Calculated properties

With DFT (PBEsol), we obtain for the Vac_Fe× defect (site 1 of 3) in Sr₄Fe₃IrSi₄ (P4̄m2, No. 115) (24-atom cell) a mean density of states in a window of roughly ±0.4 eV centred on EF of 0.803 states/eV per atom.
With hybrid DFT (HSE06), we obtain for Sc₂Mo₂BC₂ (P1, No. 1) a mean density of states in a window of roughly ±0.4 eV centred on EF of 0.350 states/eV per atom and a formation energy referenced to the C2/m phases of Sc₂Mo₂C₃ and Sc₂Mo₂B₃ of 24.5 meV atom⁻¹.
With DFT (PBEsol), we obtain for ZnNbF₆ (R3̄, No. 148) (remark: doubtful: the average over energy may be far from the value at the Fermi level itself, and can even change the other way) a mean density of states in a window of roughly ±0.4 eV centred on EF of 0.999 states/eV per atom.
With hybrid DFT (HSE06), we obtain for the Li_Au defect in Be₁₂Au (I4/mmm, No. 139) (1 in 4) a mean density of states in a window of roughly ±0.4 eV centred on EF of 0.197 states/eV per atom.
Calculations on MnNi₄Si₂Ge₄ (I4̄2m, No. 121) with DFT (PBEsol) yield a mean density of states in a window of roughly ±0.4 eV centred on EF of 0.440 states/eV per atom, an electron spin polarization in an energy window around EF of -16.19 %, a max. atomic spin moment ms of 3.751 μ_B and a formation energy referenced to the I4̄2m phases of MnNi₄Ge₆ and MnNi₄Si₆ of 0.587 meV atom⁻¹.
With DFT (PBEsol), we obtain for ScHf2Zr4Ti (P4/mmm) a mean density of states in a window of roughly ±0.4 eV centred on EF of 1.430 states/eV per atom.
Calculations on the Te_B defect in VB₂ (P3̄m1, No. 164) (1 in 36) with hybrid DFT (HSE06) yield a mean density of states in a window of roughly ±0.4 eV centred on EF of 0.319 states/eV per atom.
With hybrid DFT (HSE06), we obtain for Zr₃NbC₂N₂ (P6̄m2, No. 187) a mean density of states in a window of roughly ±0.4 eV centred on EF of 0.265 states/eV per atom.